Simulation summary

| Crystal | Symmetry | System | Functional | Work function [eV] |
|---|---|---|---|---|
| Pd5Au4Ag2(010) | P-1 | 4.8 Å film | PBEsol | 5.18 |